silanol-terminated SiO₂ (α-cristobalite, (101) face) with 4.9 single ≡Si–OH sites per nm², C atom (in C7H19HfN2O; bonded to 3 H and N; 3.1 Å above the adsorbate-free surface's top heavy atom) of the adsorbed product of the step O-Hf(NEtMe)3* + MeOH → O-Hf(NEtMe)2(OMe)* + HNEtMe (earlier: Hf(NEtMe)4 binds at O-H and loses NEtMe as HNEtMe), coverage 0.61 per nm² by HSE06 ΔSCF on r2SCAN+rVV10 geometries (remark: its lab check passed, but had no case like this; the product may have lower forms) => core-level C 1s binding energy (from the vacuum level of the adsorbate-free surface, calibrated to one measured line) 291.12 eV
O(2×1)/Mo(110) with threefold-hollow adsorption at θ_O = 0.5, C atom (in C2H5Zn; bonded to 3 H and C) of reacted ZnEt2 (split into C2H5Zn (on Mo) and C2H5 (on Mo)), coverage 0.89 per nm² by r2SCAN ΔSCF on r2SCAN+rVV10 geometries (remark: its lab check passed, but had no case like this; other products may be lower) => core-level C 1s binding energy (from the Fermi level, calibrated to one measured line) 284.19 eV
amorphous HfO₂ surface at a coverage of 6.7 OH per nm², C atom (bonded to O and 2 C, and to O of the surface) of intact adsorbed acetone, coverage 0.84 per nm² by HSE06 ΔSCF on r2SCAN+rVV10 geometries (remark: its lab check passed, but had no case like this; one small patch, and a learned potential made the glass; a bond of the surface opens) => core-level C 1s binding energy (from the vacuum level of the adsorbate-free surface, calibrated to one measured line) 292.67 eV
hydroxylated anatase TiO₂(001) at a terminal OH coverage of 4.7 nm⁻², C atom (in C2F3O2; bonded to 2 O and C) of the adsorbed product of the step OH* + CF3COOH → O2CCF3* + H2O, coverage 0.78 per nm² by PBEsol ΔSCF on r2SCAN+rVV10 geometries (remark: its lab check passed, but had no case like this; the real surface's full reconstruction is left out; the product may have lower forms; less sure, as electrons probably drifted into a level that the hole pulls down) => core-level C 1s binding energy (from the vacuum level of the adsorbate-free surface, calibrated to one measured line) 294.34 eV
Ir(111) surface with a 1/4 ML (2×2) oxygen overlayer in fcc hollow sites, C atom (bonded to H and 2 C, and to O of the surface) of intact adsorbed benzene, coverage 0.98 per nm² by r2SCAN ΔSCF on r2SCAN+rVV10 geometries (remark: its lab check passed, but had no case like this; a bond of the surface opens) => core-level C 1s binding energy (from the Fermi level, calibrated to one measured line) 285.38 eV
clean NiAl(110), C atom (in CH3; bonded to 3 H, and to Al and 2 Ni of the surface) of reacted GaMe3 (split into C2H6Ga (on Ni) and CH3 (on Al and Ni)), coverage 1.08 per nm² by PBEsol ΔSCF on r2SCAN+rVV10 geometries (remark: its lab check passed, but had no case like this; other products may be lower) => core-level C 1s binding energy (from the Fermi level, calibrated to one measured line) 284.18 eV
bare (0001)-oriented ruthenium surface, C atom (bonded to H and 2 C, and to Ru of the surface; one of 2 alike) of intact adsorbed thiophene, coverage 0.99 per nm² by r2SCAN ΔSCF on r2SCAN+rVV10 geometries (remark: its lab check passed, but had no case like this; at best metastable, as a reacted form is lower) => core-level C 1s binding energy (from the Fermi level, calibrated to one measured line) 284.40 eV
amorphous InGaZnO4 with 6.9 OH per nm², C atom (bonded to 2 H and C, and to O of the surface) of intact adsorbed C2H4, coverage 0.86 per nm² by PBEsol ΔSCF on r2SCAN+rVV10 geometries (remark: its lab check passed, but had no case like this; one small patch, and a learned potential made the glass; the surface is metastable, as it has a lower form; a bond of the surface opens) => core-level C 1s binding energy (from the vacuum level of the adsorbate-free surface, calibrated to one measured line) 291.04 eV
gaseous 1-methoxy-2-methyl-2-propanol (Hmmp), C atom (bonded to 3 H and C; one of 2 alike), isolated molecule by PBEsol ΔSCF on r2SCAN+rVV10 geometries => core-level C 1s binding energy (from the vacuum level, calibrated to one measured line) 290.33 eV, core-level C 1s binding-energy shift (relative to C bonded to 4 H in gaseous CH4) -0.51 eV
(NH₂ + H)/Si(100)-(2×1) (one pair per dimer, all NH₂ on one side of the row), C atom (in C3H9Si; bonded to 3 H and Si; one of 3 alike) of the adsorbed product of the step N-H* + SiMe3(NMe2) → N-SiMe3* + HNMe2, coverage 0.85 per nm² by PBEsol ΔSCF on r2SCAN+rVV10 geometries (remark: its lab check passed, but had no case like this; the product may have lower forms) => core-level C 1s binding energy (from the vacuum level of the adsorbate-free surface, calibrated to one measured line) 288.78 eV
bare RuAl(110), C atom (bonded to 3 H and N; one of 6 alike) of intact adsorbed Sn(NMe2)4, coverage 1.00 per nm² by PBEsol ΔSCF on r2SCAN+rVV10 geometries (remark: its lab check passed, but had no case like this; partly dissociated, with a bond stretched by over 18%; at best metastable, as a reacted form is lower) => core-level C 1s binding energy (from the Fermi level, calibrated to one measured line) 285.06 eV
bare Cu(111), C atom (bonded to 3 H and C; one of 2 alike) of intact adsorbed iPrOH, coverage 1.14 per nm² by RPBE ΔSCF on r2SCAN+rVV10 geometries (remark: the hole is probably overscreened in this small cell) => core-level C 1s binding energy (from the Fermi level, calibrated to one measured line) 284.93 eV